According to PBEsol, Zr₆Cr₃NiIr₂ (Cmmm) has a formation energy of -0.29 eV per atom. At the HSE06 level, Zr₂Ta₂CN (P2/m) shows a formation energy of -0.99 eV per atom. At the BEEF-vdW level, CdGa4Sb4Se (R3m) shows a formation energy of -0.26 eV per atom. At the PBEsol level, PtCd₂ (Fm-3m) shows a formation energy of -0.16 eV per atom. At the BEEF-vdW level, TiRu₅ (Cmmm) shows a formation energy of -0.11 eV per atom. At the LDA level, Au₃Zn₂Al (Cmmm) (remark: doubtful: it includes the strain energy of another functional's geometry) shows a formation energy of -0.27 eV per atom. At the r2SCAN level, Sc₂RuSn (P4/mmm) shows a formation energy of -0.67 eV per atom. According to r2SCAN+rVV10, Ti₂SSeTe₂ (R3m) (remark: doubtful: it includes the strain energy of another functional's geometry) has a formation energy of -1.02 eV per atom. At the OFR2 level, SrHfPt2 (P4/mmm) shows a formation energy of -0.95 eV per atom. At the PBEsol level, InBiTa₂O₈ (P-1) shows a formation energy of -2.33 eV per atom. According to PET-MAD-S 1.6 (machine-learned potential), PtAgCu₂ (I4/mmm) has a formation energy of -0.05 eV per atom. According to LDA, HgHfF₆ (R-3) (remark: doubtful: it includes the strain energy of another functional's geometry) has a formation energy of -3.03 eV per atom. At the HSE06 level, YLuPdZnO₆ (R3) shows a formation energy of -2.19 eV per atom. According to BEEF-vdW, Ta₂V₂CN (Imm2) (remark: doubtful: it includes the strain energy of another functional's geometry) has a formation energy of -0.53 eV per atom. According to MACE-MPA-0+D3(BJ) (machine-learned potential), NaLa₂TaS₆ (P2₁/c) has a formation energy of -1.77 eV per atom. At the PET-OMat-S (machine-learned potential) level, Ba2Al3GaSe8 (Pm) shows a formation energy of -1.26 eV per atom. According to r2SCAN, La₂Mn₄AlGa₃C₂ (I4mm) has a formation energy of -0.38 eV per atom. According to PBEsol+D3(BJ), SrLiO₂ (P4/mmm) has a formation energy of -2.00 eV per atom. At the PBEsol level, ordered Mg₀.₇₅Zn₀.₂₅S (R-3m) shows a formation energy of -1.25 eV per atom. At the TPSS level, Hf3NbCN3 (I4mm) (remark: doubtful: it includes the strain energy of another functional's geometry) shows a formation energy of -1.51 eV per atom. At the PET-OMat-S+D3(BJ) (machine-learned potential) level, AgMnAlTe₃ (Cm) (remark: not the ground state) shows a formation energy of -0.19 eV per atom. According to r2SCAN, YZrCu₂ (Amm2) has a formation energy of -0.13 eV per atom. At the SCAN level, WTaSi₂ (P-6m2) shows a formation energy of -0.09 eV per atom. According to PBEsol, HfSn₃Zr₄C₂ (Fmmm) has a formation energy of 0.04 eV per atom.